First-principles data

When germanium on the aluminum site in A15 V3Al (Ge doping level: 25%) is calculated with BLYP, the density of states within about 0.4 eV of the Fermi level is 1.452 states/eV per atom, the spin polarisation near the Fermi level is -5.42 %, the net spin moment of the cell is 3.484 μB and the largest spin moment on one atom is 0.234 μB.

When tetragonal RuInSn intermetallic in No. 127 is calculated with BEEF-vdW, the density of states within about 0.4 eV of the Fermi level is 0.577 states/eV per atom.

When the (100) surface of YMn2PN in Cmcm (3.6 Å film) is calculated with HSE12s (remark: doubtful: this k-mesh is coarse for a metal), the work function is 3.8 eV.

When a (11-20)-oriented surface of rhombohedral Rh3Co4 intermetallic in No. 160 (5.2 Å thin film) is calculated with r2SCAN, the net moment is 1.6 μB/atom.

When a (100)-oriented surface of tetragonal Mg2ScZn intermetallic in No. 139 (9.0 Å thin film) is calculated with r2SCAN, the surface energy is 1.1 J/m2.

We ran HISS on a neutral calcium vacancy (next to 2 Al, 6 Ca and 6 Mg) in monoclinic Ca6Mg5Al intermetallic in No. 12 (supercell size: 24 atoms) and found that its density of states within about 0.4 eV of the Fermi level is 0.563 states/eV per atom.

We ran PBEsol on silver on the indium site (site 2 of 3) in orthorhombic Ba2Zn3In4Ga intermetallic in No. 21 (1 in every 12 substituted) and found that its density of states within about 0.4 eV of the Fermi level is 0.426 states/eV per atom.

We ran LDA on tetragonal zirconium iron silicide (Zr2FeSi2) in No. 127 (remark: doubtful: it includes the strain energy of another functional's geometry) and found that its energy of formation is -0.8 eV/atom.

When monoclinic Zr10CrSb4As in No. 5 is calculated with PBEsol+DMFT, the largest lasting moment of a d shell in the paramagnet is 0.720 μB and the largest instantaneous moment of a d shell is 2.182 μB.

When indium on the platinum site (site 2 of 2) in trigonal TiPt2S5Se in No. 156 (In doping level: 12.5%) is calculated with r²SCAN+D3(BJ), the lattice constant a is 3.549 Å, the lattice constant c is 15.97 Å, the mean distance from the doped site to its 6 nearest neighbours is 2.558 Å and the change in volume per atom is -0.319 %.

We ran r2SCAN on Zn substituting for Sn in CaIrGaSn in Cmc21 (1 in 8) and found that its density of states within about 0.4 eV of the Fermi level is 0.432 states/eV per atom.

When a (100)-oriented surface of orthorhombic magnesium mercury selenide (MgHg2Se3) in No. 44 (10.8 Å thin film) is calculated with HSEsol, the ionization energy is 6.2 eV.

When hexagonal Hf3Pt2NiAl3 intermetallic in No. 189 is calculated with PBEsol, the volume is 17 Å³/atom.

We ran HSEsol on Ni substituting for As in AsOF in Cc (1 in 12) and found that its computed widest gap near the Fermi level is 2.264 eV, its computed gap between filled and empty levels is 2.143 eV, its net spin moment of the cell is 3 μB and its largest spin moment on one atom is 2.075 μB.

When Mn substituting for Ir in Mg6IrBi2 in P31m (1 in 6) is calculated with r2SCAN, the density of states within about 0.4 eV of the Fermi level is 0.301 states/eV per atom, the spin polarisation near the Fermi level is -5.28 % and the largest spin moment on one atom is 4.033 μB.

When the (110) surface of Y3ScAg2 in P4/mmm (5.0 Å film) is calculated with mBEEF, the work function is 3.1 eV.